Computed values

α-quartz SiO₂ (P3₂21), Te_O, M_tot = 2 μ_B at q = +2, M_tot = 1 μ_B at q = +1, metastable state at q = +2; HSE; generalized coordinate change ΔQ, charge states +2/+1: 8.97 amu^½ Å; maximum atomic displacement between charge states +2 and +1: 1.12 Å
interstitial hydrogen near the SiO₂/Si(110) heterointerface, on the a-SiO₂ side, 5.2 Å from interface 2, bonds: 1 O at charge +1, 1 Si at charge -1; HSE (remark: one site in one model; one charge is only metastable; a lower state of another sort isn't counted; this method missed its lab check; includes rebonding); offset ΔQ of the potential energy minima in the configuration coordinate diagram, +1/0: 3.8 amu^½ Å
Ge, S_Ge, overall spin moment 1 μB when the defect charge is +1, 0 μB when it is 0; HSE (remark: it has rearranged away from the named sites); generalized coordinate change ΔQ, charge states +1/0: 8.06 amu^½ Å; maximum atomic displacement between charge states +1 and 0: 1.07 Å
Si2N2O (Cmc21), vacancy of Si, net spin 0 μB at charge 0 and 1 μB at charge -1, in a metastable form at charge 0; DD-r2SCAN (remark: one charge is never the lowest (negative U)); generalized coordinate change ΔQ, charge states 0/-1: 7.74 amu^½ Å; maximum atomic displacement between charge states 0 and -1: 0.83 Å